Relaxed structures from a DFT study of interstitial O near the interface of amorphous ZrO2 on amorphous Al2O3

They can include metastable forms and reference structures, such as a clean host or a free molecule. Learned potentials proposed many of the starting structures, and made any amorphous part.

A periodic cell (Al52O159Zr40, charge -2), relaxed in r2SCAN:
251
Lattice="11 0 0 0 11 0 0 0 23.5601" pbc="T T T"
Al 7.741 5.728 0.001
Al 3.288 7.167 0.091
O 0.703 4.547 0.151
Zr 0.022 6.6 0.179
Zr 4.641 2.292 0.43
Zr 1.106 9.502 0.399
O 9.594 3.147 0.528
O 3.743 5.443 0.545
O 2.3 0.189 0.574
O 7.083 7.259 0.562
Zr 8.124 1.822 0.8
Zr 8.025 8.955 1.031
Zr 4.489 10.024 1.049
O 10.091 8.334 1.054
O 1.666 7.584 1.27
O 4.387 7.808 1.419
O 8.617 10.968 1.367
O 7.429 5 1.621
O 0.836 1.983 1.675
O 6.318 9.853 1.759
Zr 5.363 5.847 1.903
O 4.348 1.096 1.988
O 5.004 3.697 2.003
O 10.207 5.909 2.124
Zr 10.993 3.854 2.178
O 0.754 9.847 2.402
O 6.951 1.631 2.542
O 3.323 9.909 2.703
Zr 2.082 0.647 2.782
O 1.613 4.386 3.061
Zr 10.625 8.105 3.079
O 8.504 8.99 3.108
Zr 2.973 7.974 3.282
Zr 8.278 5.388 3.441
O 3.933 6.182 3.372
O 6.643 6.752 3.384
Zr 7.444 10.83 3.477
Zr 5.191 2.414 3.591
O 9.503 3.654 3.601
O 1.246 7.107 3.924
O 3.274 1.685 4.085
O 9.114 0.792 4.188
O 6.941 3.95 4.214
O 9.395 7.015 4.41
O 0.992 0.791 4.486
O 6.076 9.602 4.463
Zr 2.661 5.033 4.623
O 4.403 3.944 4.687
Zr 7.467 8.014 4.892
Zr 8.374 2.54 5.042
O 10.916 9.011 4.995
O 6.546 1.452 5.09
O 3.43 8.449 5.165
O 1.808 3.447 5.636
O 8.486 9.765 5.649
Zr 10.432 10.892 5.582
O 7.532 6.015 5.669
Zr 2.369 1.446 6.008
Zr 5.805 4.8 5.989
O 4.19 0.457 6.149
Zr 10.937 7.208 6.1
O 1.615 5.964 6.189
Zr 4.779 9.509 6.205
O 10.014 1.998 6.341
O 10.199 5.219 6.272
O 4.167 6.006 6.369
O 7.685 3.519 6.705
O 6.547 8.364 6.678
O 1.303 10.912 6.784
O 4.85 3.383 7.208
Zr 0.74 4.185 7.22
Zr 5.748 1.531 7.476
Zr 8.475 5.303 7.5
O 1.122 8.127 7.534
O 9.414 7.356 7.625
Zr 7.823 9.813 7.588
O 9.951 10.549 7.64
O 7.809 0.92 7.738
Zr 2.961 6.962 7.686
O 1.556 2.394 7.887
O 6.404 5.41 7.938
O 5.851 10.44 7.879
O 3.788 8.811 8.014
Zr 9.569 1.703 8.347
O 9.968 3.801 8.425
Zr 0.803 9.93 8.544
O 4.029 1.095 8.622
O 1.51 5.5 8.588
Zr 5.112 4.392 9.115
O 6.207 2.574 9.179
O 4.007 6.228 9.398
O 8.519 5.658 9.524
O 8.395 9.302 9.452
O 0.059 0.863 9.582
Zr 2.377 1.792 9.705
Zr 4.415 10.24 9.698
O 2.293 10.617 9.666
O 3.207 3.694 9.817
Zr 9.514 7.54 9.849
O 0.079 8.85 10.154
O 5.712 8.601 10.319
O 8.981 2.31 10.356
O 6.181 0.128 10.508
Zr 9.533 4.277 10.59
Zr 1.975 5.316 10.566
O 0.524 3.699 10.764
O 10.629 6.141 10.917
O 2.228 7.28 10.857
O 5.929 4.222 11.012
O 4.024 1.36 11.122
Zr 5.898 2.095 11.155
Zr 7.359 9.64 11.201
Zr 4.339 7.421 11.31
Zr 10.366 0.981 11.537
O 8.348 7.702 11.474
O 3.607 9.332 11.451
O 1.734 1.8 11.746
O 3.592 5.32 11.998
Zr 1.491 8.879 12
O 8.603 0.129 12.078
O 5.93 6.525 12.36
Al 0.92 3.306 12.518
O 0.18 10.459 12.468
O 9.327 4.655 12.648
Al 3.281 1.975 12.712
Al 5.321 4.785 12.664
O 1.084 5.177 12.833
Al 10.416 6.253 12.794
O 6.868 1.797 12.864
O 4.761 3.006 12.966
Al 7.41 7.278 13.041
O 0.399 7.685 13.026
O 10.588 2.281 13.066
O 6.98 9.046 13.095
O 3.466 7.457 13.432
Al 2.753 5.815 13.569
O 4.116 0.754 13.729
O 2.255 3.194 13.719
Al 8.15 0.936 13.759
O 2.054 9.818 13.837
O 8.888 6.745 13.922
O 6.695 4.456 13.97
Al 5.607 1.649 14.168
Al 8.42 4.247 14.194
Al 0.422 10.519 14.282
O 4.463 5.381 14.404
Al 3.596 10.244 14.433
O 9.599 0.242 14.567
O 8.603 2.539 14.614
O 6.739 0.267 14.743
Al 4.723 7.311 14.781
Al 6.697 9.463 14.804
O 6.576 7.292 14.899
O 4.907 9.169 14.861
Al 10.301 2.001 15.046
O 0.981 1.086 15.089
Al 1.609 3.971 15.174
Al 5.554 4.367 15.338
O 2.085 5.668 15.26
O 10.867 3.833 15.384
O 10.927 9.465 15.563
O 5.364 2.612 15.701
Al 8.313 7.227 15.721
O 8.184 9.094 15.757
O 8.495 5.021 15.894
O 3.333 10.94 16.049
Al 2.199 1.271 16.338
O 2.479 3.062 16.345
Al 9.388 10.433 16.329
O 9.995 6.955 16.427
O 4.184 7.091 16.533
Al 10.282 5.141 16.587
O 10.023 1.376 16.727
Al 10.997 8.334 16.85
O 5.848 4.85 17.044
Al 2.416 6.233 16.962
O 1.624 7.828 17.433
Al 4.264 10.385 17.42
Al 5.659 2.294 17.469
Al 7.651 4.818 17.498
O 0.821 5.39 17.468
O 7.414 6.935 17.462
O 8.037 0.106 17.598
Al 5.621 7.444 17.597
Al 8.697 1.734 17.742
O 7.347 2.899 17.651
O 5.567 9.211 17.701
O 10.233 9.663 17.842
O 5.416 0.624 17.929
O 2.538 1.447 18.057
Al 2.614 3.308 18.099
O 9.633 4.442 18.153
O 3.214 5.119 18.166
O 2.923 10.02 18.5
O 4.469 3.105 18.644
Al 6.778 10.364 18.59
Al 4.937 4.952 18.653
Al 2.074 8.592 18.942
O 1.169 3.49 19.165
Al 0.194 4.992 19.159
O 5.341 6.636 19.158
O 7.594 5.15 19.271
Al 7.917 7.042 19.321
O 9.213 2.068 19.384
Al 10.623 10.366 19.399
O 7.484 8.932 19.46
Al 2.619 0.471 19.586
O 9.631 7.023 19.634
O 0.805 0.605 19.819
Al 8.791 3.866 19.767
O 0.642 8.995 19.87
O 1.064 6.25 20.144
O 3.028 7.905 20.208
O 6.7 0.394 20.263
Al 0.915 2.289 20.431
O 5.269 4.52 20.465
O 2.692 2.009 20.554
Al 3.934 3.231 20.631
Al 10.925 7.559 20.603
O 9.388 10.748 20.57
Al 8.23 1.28 20.684
O 10.238 4.265 20.749
O 3.729 10.639 20.803
O 7.761 3.044 20.986
Al 2.644 6.306 21.006
Al 5.736 6.165 21.134
O 7.219 7.104 21.065
Al 7.233 8.851 21.218
Al 5.286 0.292 21.441
O 2.92 4.536 21.367
Al 3.961 8.867 21.414
O 5.053 2.266 21.603
O 5.643 9.402 21.7
Al 6.362 3.519 21.832
O 4.331 6.976 21.932
O 0.401 2.433 22.137
O 0.024 8.071 22.308
Al 9.488 10.65 22.324
O 8.455 1.065 22.465
O 6.439 5.145 22.529
O 8.334 9.326 22.55
Al 10.319 3.896 22.56
O 1.94 6.387 22.664
O 9.395 5.541 22.955
Al 2.467 4.58 23.143
O 3.103 8.952 23.055
O 0.033 10.969 23.069
O 5.115 0.394 23.227
Al 1.25 1.57 23.511
O 2.745 2.81 23.464
O 6.576 2.779 23.493

A periodic cell (Al52O159Zr40, charge +2), relaxed in r2SCAN:
251
Lattice="11 0 0 0 11 0 0 0 23.5601" pbc="T T T"
O 0.694 4.501 0.099
Zr 0.008 6.529 0.172
Zr 1.109 9.46 0.29
Zr 4.596 2.226 0.417
O 2.311 0.133 0.507
O 9.583 3.08 0.501
O 3.829 5.356 0.502
O 6.939 7.17 0.531
Zr 8.085 1.782 0.782
O 9.867 8.15 0.996
Zr 7.918 8.851 1.01
Zr 4.401 9.989 1.038
O 1.355 7.632 1.443
O 4.295 7.727 1.449
O 8.491 10.9 1.38
O 0.815 1.898 1.617
O 7.434 4.929 1.57
O 6.213 9.758 1.771
Zr 5.388 5.733 1.897
O 4.307 1.014 1.991
O 4.982 3.622 2.037
Zr 10.962 3.753 2.121
O 10.175 5.732 2.082
O 0.571 9.947 2.244
O 6.94 1.605 2.581
Zr 2.004 0.577 2.732
O 3.186 9.805 2.697
Zr 10.633 8.161 2.909
O 1.644 4.255 2.965
O 8.464 8.941 3.089
Zr 8.342 5.321 3.346
Zr 2.97 7.853 3.267
O 3.94 6.072 3.39
O 6.677 6.654 3.378
Zr 7.396 10.747 3.356
Zr 5.176 2.324 3.588
O 9.514 3.553 3.604
O 1.196 7.02 3.923
O 3.249 1.611 4.079
O 9.003 0.659 4.25
O 6.97 3.911 4.201
O 9.437 6.956 4.324
O 0.97 0.708 4.482
Zr 2.678 4.819 4.515
O 6.085 9.576 4.467
O 4.433 3.837 4.749
O 10.979 9.027 4.817
Zr 7.49 7.916 4.871
Zr 8.345 2.477 5.034
O 6.462 1.487 5.203
O 3.438 8.291 5.193
Zr 10.381 10.803 5.524
O 1.694 3.342 5.617
O 7.573 5.968 5.735
Zr 0.122 7.119 5.738
O 8.558 9.509 5.753
Zr 2.371 1.408 5.941
Zr 5.908 4.689 5.97
O 1.727 5.835 6.07
Zr 4.813 9.437 6.129
O 4.195 0.415 6.261
O 10.034 1.914 6.297
O 10.251 5.383 6.452
O 4.294 5.87 6.543
O 6.47 8.256 6.631
O 7.697 3.492 6.711
O 1.407 10.828 6.793
O 4.869 3.251 7.23
Zr 0.743 4.117 7.251
Zr 5.819 1.38 7.428
O 1.014 8.018 7.35
Zr 2.94 6.881 7.54
Zr 8.505 5.291 7.584
O 10.024 10.393 7.587
O 7.837 0.725 7.695
Zr 7.898 9.479 7.664
O 1.691 2.352 7.933
O 8.932 7.48 7.928
O 5.872 10.295 7.898
O 3.715 8.746 7.955
O 6.448 5.322 8.053
Zr 9.581 1.534 8.269
O 9.965 3.699 8.379
Zr 0.87 9.812 8.356
O 1.617 5.463 8.503
O 4.081 0.979 8.866
Zr 5.111 4.276 8.987
O 6.209 2.482 9.203
O 0.103 0.687 9.523
O 3.911 6.181 9.497
Zr 4.413 10.015 9.506
O 8.614 5.554 9.65
Zr 2.253 1.542 9.736
O 8.664 9.449 9.671
O 2.269 10.404 9.785
O 3.145 3.598 9.967
Zr 9.389 7.406 9.977
O 1.607 7.741 10.086
O 0.324 8.459 10.129
O 5.964 8.492 10.118
O 9.016 2.113 10.174
O 0.684 3.789 10.494
Zr 1.874 5.481 10.532
Zr 9.611 4.003 10.644
O 5.945 10.97 10.64
O 5.624 4.13 11.014
Zr 5.644 1.893 11.063
O 10.71 6.105 11.123
Zr 4.748 7.208 11.086
Zr 7.401 9.698 11.246
O 3.752 8.997 11.302
O 3.766 1.425 11.402
O 2.987 3.932 11.398
Zr 10.262 0.928 11.513
O 1.385 1.479 11.708
O 8.474 7.852 11.668
Zr 1.692 8.984 11.874
O 8.267 0.402 11.991
O 3.043 6.51 12.059
Al 1.129 3.264 12.229
O 8.296 4.404 12.201
O 6.276 6.505 12.242
O 10.361 2.801 12.31
Al 6.58 4.741 12.313
O 0.048 10.146 12.293
Al 2.809 1.251 12.913
O 6.47 2.177 12.909
Al 10.783 6.295 12.92
O 0.928 4.902 13.096
Al 7.587 7.355 13.186
O 1.005 7.582 13.188
O 6.976 9.112 13.188
O 2.171 10.502 13.426
Al 8.129 1.379 13.539
O 2.242 2.854 13.616
O 9.136 6.297 13.707
O 4.292 0.665 13.833
O 9.863 0.784 13.832
Al 2.71 6.665 13.834
O 6.629 4.618 14.078
Al 0.335 10.723 14.113
Al 8.424 4.561 14.189
O 3.511 8.267 14.161
Al 5.64 1.598 14.396
O 8.657 2.831 14.473
O 4.374 5.902 14.534
Al 3.642 10.071 14.494
O 7.032 0.515 14.713
Al 1.57 4.098 14.832
Al 6.865 9.748 14.846
O 6.782 7.304 14.911
O 0.86 1.201 15.122
Al 10.255 2.162 15.072
Al 4.91 7.567 15.157
Al 5.371 4.656 15.297
O 1.967 5.852 15.274
O 10.837 3.91 15.396
O 5.205 9.504 15.431
O 10.812 9.656 15.399
O 5.19 2.846 15.569
O 8.226 9.197 15.821
O 8.426 5.223 15.972
O 3.087 10.843 15.985
Al 8.2 7.331 16.097
O 2.369 3.222 16.2
Al 2.188 1.37 16.253
O 9.973 7.1 16.379
O 9.632 1.249 16.475
Al 9.318 10.444 16.547
Al 10.236 5.21 16.608
Al 0.049 8.47 16.69
O 4.315 7.333 16.808
O 5.818 4.917 17.047
Al 2.244 6.268 17.016
Al 4.317 10.344 17.238
Al 5.481 2.425 17.341
O 1.619 7.94 17.348
O 5.31 0.745 17.508
O 7.224 2.873 17.526
Al 7.614 4.682 17.498
O 0.692 5.529 17.557
Al 8.5 1.686 17.724
O 7.343 7.155 17.66
O 8.007 0.003 17.778
O 10.334 9.707 17.816
O 2.454 1.56 17.959
Al 2.499 3.407 17.989
Al 5.595 7.617 17.971
O 9.551 4.374 18.092
O 3.155 5.2 18.109
O 5.505 9.339 18.186
O 2.943 10.088 18.419
O 4.364 3.172 18.577
Al 4.868 4.984 18.629
Al 6.854 10.265 18.849
Al 2.099 8.671 18.893
O 1.115 3.565 19.138
Al 0.096 5.072 19.231
O 7.581 5.125 19.247
O 9.111 2.051 19.307
O 5.293 6.59 19.34
Al 8.002 6.969 19.43
Al 10.649 10.382 19.424
Al 2.625 0.524 19.468
O 9.732 6.844 19.641
O 7.647 8.863 19.637
O 0.802 0.642 19.742
Al 8.768 3.828 19.757
O 0.645 8.993 19.855
O 1.078 6.225 20.24
O 3.01 7.914 20.175
O 6.655 0.423 20.255
Al 0.92 2.321 20.377
O 5.293 4.426 20.431
O 2.68 2.017 20.489
Al 3.918 3.22 20.586
Al 10.975 7.559 20.618
O 9.397 10.773 20.572
Al 8.222 1.268 20.689
O 10.201 4.23 20.728
O 3.689 10.65 20.776
O 7.781 3.019 21.023
Al 2.659 6.308 21.022
Al 5.74 6.067 21.119
O 7.261 6.982 21.146
Al 7.209 8.721 21.334
Al 3.936 8.902 21.349
Al 5.238 0.291 21.434
O 2.938 4.538 21.364
O 5.007 2.217 21.598
O 5.627 9.374 21.656
Al 6.331 3.447 21.819
O 4.356 6.944 21.894
O 0.382 2.4 22.085
O 0.072 8.077 22.326
Al 9.456 10.614 22.323
O 8.4 1.005 22.474
Al 10.296 3.849 22.528
O 6.386 5.057 22.531
O 8.322 9.279 22.579
O 2 6.395 22.752
O 9.373 5.5 22.929
O 3.127 8.883 23.046
O 0.011 10.942 23.041
Al 2.474 4.54 23.131
O 5.085 0.335 23.226
Al 1.233 1.517 23.443
O 2.721 2.765 23.441
O 6.529 2.71 23.499
Al 7.707 5.682 23.499
Al 3.504 7.079 23.518

A periodic cell (Al52O159Zr40), relaxed in r2SCAN:
251
Lattice="11 0 0 0 11 0 0 0 23.5601" pbc="T T T"
O 0.723 4.511 0.111
Zr 0.032 6.545 0.181
Zr 1.119 9.476 0.336
Zr 4.623 2.236 0.428
O 2.321 0.145 0.497
O 9.609 3.088 0.511
O 3.843 5.359 0.495
O 7.003 7.2 0.503
Zr 8.109 1.787 0.797
O 9.939 8.197 1.005
Zr 7.964 8.879 1.038
Zr 4.442 9.989 1.033
O 4.346 7.722 1.432
O 8.542 10.912 1.351
O 1.406 7.615 1.462
O 0.855 1.927 1.625
O 7.454 4.945 1.583
O 6.251 9.78 1.776
Zr 5.404 5.729 1.912
O 4.301 1.024 1.985
O 5 3.624 2.022
O 10.216 5.776 2.091
Zr 0.006 3.781 2.154
O 0.606 9.939 2.271
O 6.921 1.586 2.533
O 3.198 9.803 2.638
Zr 2.044 0.591 2.743
Zr 10.66 8.117 2.948
O 1.647 4.271 3.056
O 8.496 8.949 3.087
Zr 2.993 7.851 3.238
Zr 8.348 5.335 3.392
O 3.964 6.075 3.387
O 6.687 6.684 3.357
Zr 7.406 10.771 3.422
Zr 5.186 2.327 3.603
O 9.537 3.582 3.605
O 1.255 6.973 3.981
O 3.284 1.582 4.108
O 9.066 0.695 4.174
O 6.975 3.906 4.181
O 9.481 6.966 4.332
O 0.984 0.722 4.463
O 6.086 9.572 4.467
Zr 2.705 4.877 4.61
O 4.45 3.865 4.725
O 0.01 9.005 4.841
Zr 7.52 7.941 4.859
Zr 8.369 2.477 5.025
O 6.509 1.425 5.103
O 3.453 8.386 5.093
Zr 10.396 10.809 5.515
O 7.64 5.963 5.64
O 1.778 3.353 5.674
O 8.535 9.594 5.67
Zr 0.201 7.124 5.807
Zr 2.349 1.364 5.978
Zr 5.922 4.754 5.95
O 1.792 5.842 6.222
Zr 4.798 9.405 6.162
O 4.184 0.389 6.274
O 10.05 1.891 6.266
O 10.34 5.38 6.448
O 4.311 5.917 6.541
O 6.498 8.249 6.613
O 7.807 3.515 6.674
O 1.324 10.814 6.783
O 4.98 3.269 7.172
Zr 0.831 4.117 7.336
O 1.077 7.976 7.44
Zr 5.783 1.354 7.463
O 7.808 0.763 7.601
Zr 8.585 5.319 7.551
Zr 7.87 9.531 7.625
O 9.954 10.406 7.575
Zr 2.977 6.83 7.793
O 1.659 2.296 7.938
O 6.554 5.351 7.937
O 8.993 7.541 7.859
O 5.867 10.283 7.933
O 3.764 8.723 7.974
Zr 9.546 1.569 8.236
O 10.015 3.709 8.368
Zr 0.734 9.76 8.414
O 1.771 5.298 8.687
O 4.026 0.945 8.864
Zr 5.255 4.301 8.953
O 6.206 2.401 9.191
O 4.235 6.06 9.429
O 0.029 0.714 9.514
O 8.673 5.589 9.594
O 8.444 9.495 9.62
Zr 4.364 10.035 9.582
Zr 2.171 1.53 9.785
O 2.186 10.367 9.785
O 3.519 3.242 9.89
Zr 9.387 7.543 9.95
O 8.958 2.157 10.121
O 0.051 8.708 10.067
O 2.287 7.448 10.187
O 5.829 8.549 10.191
O 0.684 3.726 10.534
Zr 9.592 4.021 10.616
O 5.867 0.062 10.665
Zr 1.808 5.564 10.772
Zr 5.365 1.993 11.006
O 5.783 4.126 10.951
O 10.68 6.145 11.111
Zr 4.537 7.235 11.077
O 3.139 3.885 11.151
Zr 7.261 9.723 11.246
O 3.594 1.185 11.427
Zr 10.152 0.872 11.477
O 3.683 9.088 11.464
Zr 1.567 8.993 11.581
O 8.415 7.905 11.655
O 1.245 1.427 11.751
O 8.2 0.407 11.982
O 8.311 4.5 12.209
O 6.186 6.568 12.23
O 10.214 2.752 12.31
Al 0.952 3.185 12.258
Al 6.583 4.835 12.28
O 3.231 6.143 12.26
O 10.929 10.121 12.294
Al 2.669 1.177 12.944
O 6.329 2.15 12.853
Al 10.735 6.335 12.9
O 0.807 4.866 13.046
O 1.1 7.51 13.016
Al 7.516 7.405 13.16
O 6.909 9.149 13.216
O 2.07 10.446 13.421
Al 8.04 1.399 13.503
O 2.175 2.867 13.554
O 9.11 6.372 13.733
O 4.156 0.69 13.915
O 9.765 0.751 13.866
Al 2.735 6.67 13.873
O 6.611 4.65 14.047
Al 0.27 10.681 14.061
Al 8.405 4.586 14.158
O 3.508 8.243 14.242
Al 5.55 1.609 14.364
O 8.591 2.844 14.457
Al 3.536 10.043 14.483
O 6.957 0.551 14.708
O 4.356 5.914 14.699
Al 1.527 4.08 14.799
O 6.753 7.323 14.93
Al 6.819 9.788 14.863
Al 10.193 2.143 15.036
O 0.823 1.195 15.068
O 1.899 5.84 15.247
Al 4.9 7.581 15.224
Al 5.396 4.666 15.308
O 10.794 3.899 15.375
O 10.78 9.646 15.401
O 5.168 9.539 15.485
O 5.184 2.873 15.562
O 8.194 9.223 15.824
O 8.408 5.224 15.969
O 2.989 10.769 16.005
Al 8.182 7.348 16.082
Al 2.14 1.33 16.23
O 2.327 3.195 16.169
O 9.952 7.104 16.397
O 9.628 1.263 16.483
Al 9.314 10.455 16.528
Al 10.212 5.201 16.593
Al 0.03 8.475 16.698
O 4.309 7.402 16.884
Al 2.206 6.251 16.991
O 5.836 4.925 17.063
Al 4.324 10.308 17.19
Al 5.468 2.425 17.319
O 1.599 7.926 17.345
O 5.245 0.757 17.451
O 7.211 2.867 17.544
Al 7.617 4.672 17.505
O 0.669 5.513 17.546
Al 8.498 1.691 17.731
O 7.351 7.182 17.674
O 8.001 0.013 17.782
O 10.325 9.724 17.816
O 2.422 1.548 17.938
Al 2.486 3.389 17.958
Al 5.611 7.647 18.013
O 9.541 4.354 18.08
O 3.146 5.191 18.061
O 5.531 9.369 18.226
O 2.966 10.072 18.424
O 4.351 3.177 18.564
Al 4.855 4.993 18.612
Al 2.116 8.658 18.88
Al 6.896 10.253 18.88
O 1.118 3.564 19.134
Al 0.1 5.074 19.232
O 7.602 5.135 19.25
O 9.129 2.051 19.31
Al 2.644 0.517 19.449
O 5.288 6.586 19.351
Al 8.03 6.969 19.429
Al 10.661 10.382 19.428
O 9.762 6.824 19.636
O 7.696 8.863 19.663
O 0.821 0.633 19.752
Al 8.78 3.829 19.758
O 0.654 8.983 19.836
O 1.106 6.223 20.224
O 3.019 7.921 20.182
O 6.676 0.428 20.259
Al 0.942 2.317 20.375
O 5.308 4.423 20.419
O 2.699 2.016 20.466
Al 3.935 3.22 20.57
Al 0 7.553 20.616
O 9.418 10.781 20.581
Al 8.242 1.274 20.695
O 10.211 4.234 20.732
O 3.707 10.657 20.777
O 7.785 3.022 21.009
Al 2.68 6.313 21.024
Al 5.757 6.061 21.115
O 7.277 6.978 21.134
Al 5.254 0.299 21.434
O 2.955 4.539 21.353
Al 7.233 8.71 21.358
Al 3.947 8.912 21.353
O 5.022 2.22 21.584
O 5.646 9.373 21.648
Al 6.345 3.448 21.82
O 4.375 6.94 21.891
O 0.409 2.41 22.085
O 0.085 8.067 22.318
Al 9.471 10.628 22.34
O 8.424 1.025 22.471
Al 10.319 3.856 22.545
O 6.413 5.061 22.527
O 8.349 9.286 22.583
O 2.019 6.399 22.744
O 9.399 5.504 22.937
O 3.148 8.884 23.047
O 0.03 10.947 23.047
Al 2.496 4.544 23.127
O 5.112 0.344 23.221
O 2.748 2.772 23.43
Al 1.256 1.529 23.453
O 6.552 2.712 23.486
Al 7.731 5.686 23.514
Al 3.525 7.082 23.518
